1. CoPdNi2 in R3m, -1.2% biaxial strain in the (0001) plane: PET-OMat-S (machine-learned potential) (remark: without LO-TO splitting) highest phonon wavenumber at q = 0 (without LO–TO splitting) 296 cm⁻¹
2. BiNaKRb in #216: SCAN+rVV10 CBM effective mass 0.07 mₑ
3. NiSn4 in Fmmm: HSE12s cell volume per atom 23.4 Å³ per atom
4. ordered Mg0.5Zn1.5YSi2 in #69: GGA-PBEsol (remark: doubtful: the cell and its end members may not have kept one structure) ΔH_mix relative to Mg2YSi2 (P4/mmm) and Zn2YSi2 (P4/mmm) 0.819 meV atom⁻¹
5. Al3AgLa2CaGe2 in #38: r2SCAN meta-GGA resistivity ρ at 300 K 137.7 μΩ-cm
6. MgCa4Se5 in #166: r2SCAN meta-GGA ΔE_f -2.14 eV/atom
7. AlHf2 in #38: r2SCAN meta-GGA cell volume per atom 20.2 Å³ per atom
8. LaAu2Pb2 in I4/mmm: HSE06 hybrid DFT ΔE_f -0.39 eV/atom
9. Zr3SSe5 in #156, under an applied pressure of 1 GPa: PET-OMAD-S+D3(BJ) (machine-learned potential) lowest zone-center optical phonon frequency (negative if imaginary) 35.56 cm⁻¹
10. WSi in #129, +2% [100] uniaxial strain, lateral dimensions fixed: HSE06 hybrid DFT (remark: without LO-TO splitting) highest phonon wavenumber at q = 0 (without LO–TO splitting) 389 cm⁻¹
11. BaPdTe in I41md: r2SCAN meta-GGA (remark: without LO-TO splitting) highest phonon wavenumber at q = 0 (without LO–TO splitting) 153 cm⁻¹
12. Ag2HgSnS2Te2 in Fmm2: GGA-PBEsol bulk modulus K 50 GPa
13. Fe3Al in Fm-3m: GGA-PBEsol lowest zone-center optical phonon frequency (negative if imaginary) 216.2 cm⁻¹
14. L10 IrNb, +0.8% isotropic strain within the (110) plane: r2SCAN meta-GGA strain perpendicular to the (110) plane -1.052 %
15. IrBi2 in #225: DFT-LDA lowest zone-center optical phonon frequency (negative if imaginary) 118.7 cm⁻¹
16. In4SiO8 in #12: GGA-PBEsol CBM effective mass 0.23 mₑ
17. ordered MoS1.5Te0.5 in #6: optPBE-vdW CBM effective mass 0.75 mₑ
18. Al2Mg2Te4Se in #164, -0.5% axial strain in the [1-100] direction: r²SCAN+D3(BJ) cell volume per atom 28.2 Å³ per atom
19. TiCdTeO6 in #149: GGA-PBEsol CBM effective mass 0.43 mₑ
20. Ge3C in P-3m1: TM cell volume per atom 16.8 Å³ per atom
21. Cu2YGaSe4 in I-42m: GGA-PBEsol (remark: doubtful) CBM effective mass 0.28 mₑ
22. Cr8N in #225: MACE-MPA-0 (machine-learned potential) cell volume per atom 11.4 Å³ per atom
23. In2AuTi in #123: r2SCAN meta-GGA D(E) averaged from about 0.4 eV below to about 0.4 eV above E_F 0.526 states/eV per atom
24. Pd2Ti in #139: GGA-PBEsol (remark: without LO-TO splitting) highest phonon wavenumber at q = 0 (without LO–TO splitting) 214 cm⁻¹
25. Rh2LaB2C in #139, using the LaRh2B2N cell parameters: DFT-LDA calculated E_g 0.00 eV
26. NaYSSe in #65: HSE06 hybrid DFT ρ 3.867 g/cm3, mean nearest-neighbor separation 2.735 Å, cell parameter a 9.192 Å, unit cell dimension b 10.43 Å, unit-cell parameter c 3.996 Å, avg. NN distance at the Na site (4 neighbors) 2.868 Å
27. As2Te5 in #12: r²SCAN+D3(BJ) lowest zone-center optical phonon frequency (negative if imaginary) 32.19 cm⁻¹
28. Ge2Se3 in #148: r²SCAN+rVV10 cell volume per atom 23.1 Å³ per atom
29. SnPtS2Se2 in C2/m, +0.8% uniaxial strain along [001]: r²SCAN+D3(BJ) lowest zone-center optical phonon frequency (negative if imaginary) 87.35 cm⁻¹
30. TaWV2S8 in Pmm2, +2.4% biaxial strain in the (010) plane, other dimensions held: HSE06+D3(BJ) D(E) averaged from about 0.4 eV below to about 0.4 eV above E_F 0.107 states/eV per atom, spin polarization near the Fermi level -3.31 %, largest on-site spin moment 1.450 μ_B, energy relative to the unstrained structure 16.01 meV atom⁻¹, mean biaxial stress (tension positive) 5.956 GPa
31. Au2V in #139: GGA-PBEsol (remark: not the ground state) D(E) averaged from about 0.2 eV below to about 0.2 eV above E_F 1.136 states/eV per atom, mean carrier speed at the Fermi energy 2.056 10⁵ m/s, spin polarization near the Fermi level 74.20 %, largest on-site spin moment 1.552 μ_B
32. HgLiFrS2 in #119, sheared by +1.5% between the [110] and [001] axes: HSE06 hybrid DFT calculated lowest direct band-gap energy E_dir 2.062 eV